DFT results

We ran r²SCAN on a chromium interstitial in C [Fd3̄m] and found that its closest chromium–carbon distance, charge state +2 is 1.74 Å, its closest chromium–carbon distance, charge state +1 is 1.73 Å, its closest chromium–carbon distance, charge state 0 is 1.72 Å and its closest chromium–carbon distance, charge state -1 is 1.76 Å.